non-crystalline InGaZnO4 formed by cooling at 3 kelvin per picosecond, O atom (bonded to 1 In, 1 Ga and 2 Zn; 3.60 Å from the defect) at an O vacancy (charge +2; the missing O was bonded to 1 In and 2 Ga; nearest metals Ga at 2.2 Å, In at 2.5 Å, Ga at 2.7 Å, Ga at 3.2 Å and In at 3.7 Å)
functional: r²SCAN
remark: such values missed their lab check; a learned potential made the glass; includes a lasting rearrangement of the glass
C_Q(¹⁷O): -3.04 MHz
quadrupolar asymmetry parameter ηQ: 0.52

wurtzite GaN, complex formed by an iron substitutional on gallium and a nitrogen vacancy, charge +3, spin 5/2, about C3v symmetry, nucleus: N with 4 Ga at 1.99 to 2.08 Å and 1 Fe at 2.33 Å, 2.33 Å from the atom with the most spin
functional: DD-PBE0 on HSE06 geometries
a_iso(¹⁴N): 5.35 MHz
b(¹⁴N) in A∥ = a + 2b: 1.14 MHz
¹⁴N quadrupole coupling constant e²qQ/h: 0.92 MHz
atomic spin population (Voronoi partitioning): 0.126 electrons